Computed values

- LaCu₂BiO₂Se₂ in Cmm2, No. 35: rSCAN (remark: doubtful: it includes the strain energy of another functional's geometry) energy of formation -1.48 eV/atom
- NbWTe₅ in P2₁/m, No. 11: HSE06 (remark: doubtful: it includes the strain energy of another functional's geometry) energy of formation -0.28 eV/atom
- ZrMn₆AlIn₃Sn₂ in P6̄m2, No. 187, moments aligned ferromagnetically: r2SCAN (remark: doubtful: it includes the strain energy of another functional's geometry) energy of formation -0.03 eV/atom
- Ba₄Sr₆CoPd in Pmmm, No. 47: MACE-MPA-0 (machine-learned potential) energy of formation -0.02 eV/atom
- zeta′-Au₅Sn: AM05 energy of formation -0.06 eV/atom; vs observed: formation enthalpy -34.8 kJ/mol (ζ′, hcp)
- Ti₃Ni₅Al₂ in P4/mmm, No. 123: PBEsol energy of formation -0.49 eV/atom
- HfNi3Si4 in Pm: PBEsol energy of formation -0.51 eV/atom
- PbCd₂SeTe₂ in I4/mmm, No. 139: r2SCAN energy of formation -0.49 eV/atom
- VMo₂ in P2₁/m, No. 11: LDA (remark: doubtful: it includes the strain energy of another functional's geometry) energy of formation -0.07 eV/atom
- FeRhPdGa in F-43m: WC (remark: doubtful: it includes the strain energy of another functional's geometry) energy of formation -0.35 eV/atom
- RbCuCoTe₂ in I4̄m2, No. 119: WC (remark: doubtful: it includes the strain energy of another functional's geometry) energy of formation -0.25 eV/atom
- UCo₂Ge₂ in I4/mmm, No. 139: r2SCAN (remark: doubtful) energy of formation -0.33 eV/atom
- BeHg₃S₂Se₂ in R3m, No. 160: PET-OMAD-S (machine-learned potential) energy of formation -0.26 eV/atom
- Cu₂HgTiSe₂Te₂ in C2, No. 5: HSE06 (remark: doubtful: it includes the strain energy of another functional's geometry) energy of formation -0.49 eV/atom
- MgZr₃Ir₂NiZn₂ in Amm2, No. 38: SevenNet-0 (machine-learned potential) (remark: doubtful: it relaxed to a cell whose proportions differ from the given one's by over 8%) energy of formation -0.57 eV/atom
- VWIn in P3m1, No. 156: PBEsol energy of formation 0.25 eV/atom
- ordered In₂S₀.₅Te₂.₅ in C2/m, No. 12: optB88-vdW (remark: doubtful: it includes the strain energy of another functional's geometry) energy of formation -0.25 eV/atom
- ScNbInC in P3̄m1, No. 164: r2SCAN+SOC energy of formation -0.64 eV/atom
- TaFeNi₂ in P4/mmm, No. 123: AM05 energy of formation -0.27 eV/atom
- RbKNaBi in P63mc: PBEsol energy of formation -0.39 eV/atom
- Ba₃Lu₂Se₆ in I4/mmm, No. 139: PBEsol energy of formation -1.89 eV/atom
- delta-Ni2Al3 in P-3m1: WC (remark: doubtful: it includes the strain energy of another functional's geometry) energy of formation -0.63 eV/atom; vs observed: formation enthalpy -282.4 kJ/mol, or -0.5854 eV/atom (hexagonal, 298 K)
- BeCd₃S₂Se₂ in R3m, No. 160: r2SCAN energy of formation -0.71 eV/atom
- CsTiS₂ in R3m, No. 160: r2SCAN+rVV10 energy of formation -1.61 eV/atom